{"formula": "LuZn3Hf3F21", "sg": "P4212", "xc": "PBE0", "ε_∞": 1.98, "lowest Γ-point optical vibrational wavenumber [1/cm]": 13, "maximum zone-center phonon frequency with LO-TO splitting [1/cm]": 663}
{"formula": "Ba4Ca2Si6O12(CN2)3N2", "sg": "P-1", "xc": "PBE0", "ε_∞": 2.91, "lowest Γ-point optical vibrational wavenumber [1/cm]": 48, "maximum zone-center phonon frequency with LO-TO splitting [1/cm]": 2168}
{"formula": "Cu₄B₄TeSe₇", "sg": "P1", "xc": "HSE06", "ε_∞": 7.80, "lowest Γ-point optical vibrational wavenumber [1/cm]": 66, "maximum zone-center phonon frequency with LO-TO splitting [1/cm]": 652}
{"formula": "LuZn2Hf2F15", "sg": "R3c", "xc": "PBE0", "ε_∞": 1.98, "lowest Γ-point optical vibrational wavenumber [1/cm]": 33, "maximum zone-center phonon frequency with LO-TO splitting [1/cm]": 658}
{"formula": "InNaSe₂", "sg": "R-3m", "xc": "r2SCAN", "ε_∞": 6.48}
{"formula": "InPaO3", "sg": "Pm-3m", "xc": "r2SCANh", "ε_∞": 5.88, "lowest Γ-point optical vibrational wavenumber [1/cm]": -55, "maximum zone-center phonon frequency with LO-TO splitting [1/cm]": 631}
{"formula": "IrAgS₂", "sg": "R-3m", "xc": "HSE06", "ε_∞": 8.83, "lowest Γ-point optical vibrational wavenumber [1/cm]": 67, "maximum zone-center phonon frequency with LO-TO splitting [1/cm]": 420}
{"formula": "LaBiAl2O6", "sg": "R3", "xc": "r2SCANh", "ε_∞": 4.82, "lowest Γ-point optical vibrational wavenumber [1/cm]": 75, "maximum zone-center phonon frequency with LO-TO splitting [1/cm]": 769}
{"formula": "TaTiBiO₆", "sg": "Pna2₁", "xc": "r2SCANh", "ε_∞": 5.77, "lowest Γ-point optical vibrational wavenumber [1/cm]": 31, "maximum zone-center phonon frequency with LO-TO splitting [1/cm]": 880}
{"formula": "cubic SrHfO3", "sg": "Pm-3m", "xc": "r2SCANh", "ε_∞": 3.90, "lowest Γ-point optical vibrational wavenumber [1/cm]": 10, "maximum zone-center phonon frequency with LO-TO splitting [1/cm]": 768}
{"formula": "Y2Be2SiO7", "sg": "P-421m", "xc": "r2SCAN", "ε_∞": 3.39, "lowest Γ-point optical vibrational wavenumber [1/cm]": 115, "maximum zone-center phonon frequency with LO-TO splitting [1/cm]": 1101, "average frequency of the IR-active modes [1/cm]": 264}
{"formula": "Ta₂MnO₆", "sg": "P4₂/mnm", "xc": "HSE06, on the structure from r2SCAN+U", "ε_∞": 4.80}
{"formula": "AlBO₃", "sg": "C2/c", "xc": "r2SCAN", "ε_∞": 2.55, "lowest Γ-point optical vibrational wavenumber [1/cm]": 98, "maximum zone-center phonon frequency with LO-TO splitting [1/cm]": 1601}
{"formula": "Au₂BaO₄", "sg": "I4₁/a", "xc": "r2SCANh", "ε_∞": 5.44, "lowest Γ-point optical vibrational wavenumber [1/cm]": 90, "maximum zone-center phonon frequency with LO-TO splitting [1/cm]": 696}
{"formula": "Hf2(CN2)F6", "sg": "I222", "xc": "r2SCANh", "ε_∞": 3.22, "lowest Γ-point optical vibrational wavenumber [1/cm]": 118, "maximum zone-center phonon frequency with LO-TO splitting [1/cm]": 2250}
{"formula": "CsCuZnTiSe4", "sg": "Pc", "xc": "HSEsol", "ε_∞": 4.55, "lowest Γ-point optical vibrational wavenumber [1/cm]": 36, "maximum zone-center phonon frequency with LO-TO splitting [1/cm]": 378}
{"formula": "MoTa₂SnSe₃S₃", "sg": "P6₃", "xc": "r2SCAN", "ε_∞": 13.15, "wavenumber of the softest optical phonon [1/cm]": 28, "maximum zone-center phonon frequency with LO-TO splitting [1/cm]": 380, "maximum principal refractive index n_max": 3.83, "average Mo BEC [e]": -3.08}
{"formula": "Magnéli phase Ti₅O₉", "xc": "HSE06, on the structure from r2SCAN+U", "ε_∞": 6.94}
{"formula": "monoclinic LiVO3", "sg": "C2/c", "xc": "r2SCAN", "ε_∞": 3.66, "lowest Γ-point optical vibrational wavenumber [1/cm]": -36, "maximum zone-center phonon frequency with LO-TO splitting [1/cm]": 1040}
{"formula": "orthorhombic perovskite NbRbO₃", "xc": "r2SCAN", "ε_∞": 4.65, "lowest Γ-point optical vibrational wavenumber [1/cm]": 85, "maximum zone-center phonon frequency with LO-TO splitting [1/cm]": 798, "average frequency of the IR-active modes [1/cm]": 90}
{"formula": "BaSO₃", "sg": "R3m", "xc": "r2SCAN", "ε_∞": 3.04, "lowest Γ-point optical vibrational wavenumber [1/cm]": 91, "maximum zone-center phonon frequency with LO-TO splitting [1/cm]": 995, "average frequency of the IR-active modes [1/cm]": 126}
{"formula": "CsLuO₄", "sg": "I4₁/a", "xc": "r2SCANh", "ε_∞": 2.71, "lowest Γ-point optical vibrational wavenumber [1/cm]": -12, "maximum zone-center phonon frequency with LO-TO splitting [1/cm]": 869}
{"formula": "LuB₃O₆", "sg": "R3c", "xc": "r2SCAN", "ε_∞": 2.89, "lowest Γ-point optical vibrational wavenumber [1/cm]": -45, "maximum zone-center phonon frequency with LO-TO splitting [1/cm]": 1527}
{"formula": "MnMgS₂", "sg": "Pmn2₁", "xc": "HSE06, on the structure from r2SCAN+rVV10", "ε_∞": 4.22}
{"formula": "W₂Na₂O₇", "sg": "C2", "xc": "r2SCANh", "ε_∞": 3.45, "lowest Γ-point optical vibrational wavenumber [1/cm]": 98, "maximum zone-center phonon frequency with LO-TO splitting [1/cm]": 966}
{"formula": "rock-salt CdS", "sg": "Fm-3m", "experiment": "CdS (wurtzite, P63mc): electronic permittivity 5.31", "xc": "HSE06", "ε_∞": 7.39, "lowest Γ-point optical vibrational wavenumber [1/cm]": 127, "maximum zone-center phonon frequency with LO-TO splitting [1/cm]": 270}
{"formula": "TaZrMnK₅O₅F₆", "sg": "P4/nmm", "xc": "PBEsol+U", "ε_∞": 3.09, "wavenumber of the softest optical phonon [1/cm]": -86, "maximum zone-center phonon frequency with LO-TO splitting [1/cm]": 860, "maximum principal value of the zirconium Born effective charge tensor [e]": 7.12, "maximum principal refractive index n_max": 1.82}
{"formula": "Li₂O₂", "sg": "P-6m2", "xc": "r2SCAN", "ε_∞": 2.75, "wavenumber of the softest optical phonon [1/cm]": 253, "maximum zone-center phonon frequency with LO-TO splitting [1/cm]": 828, "inverse effective dielectric constant (1/ε_∞ − 1/ε_0)": 0.258}
{"formula": "ordered Ga₀.₅Al₀.₅Sb", "sg": "P-4m2", "xc": "HSEsol", "ε_∞": 11.71, "lowest Γ-point optical vibrational wavenumber [1/cm]": 64, "maximum zone-center phonon frequency with LO-TO splitting [1/cm]": 347}
{"formula": "CaRe2O8", "sg": "P-3", "xc": "r2SCAN", "ε_∞": 2.77, "lowest Γ-point optical vibrational wavenumber [1/cm]": 41, "maximum zone-center phonon frequency with LO-TO splitting [1/cm]": 1027}
{"formula": "Mo₂Pb₃O₉", "sg": "R-3m", "xc": "r2SCANh", "ε_∞": 6.82, "lowest Γ-point optical vibrational wavenumber [1/cm]": -199, "maximum zone-center phonon frequency with LO-TO splitting [1/cm]": 870}
{"formula": "Nb2VO4", "sg": "Pnnm", "xc": "PBEsol+U, on the structure from r2SCAN+U", "ε_∞": 10.04}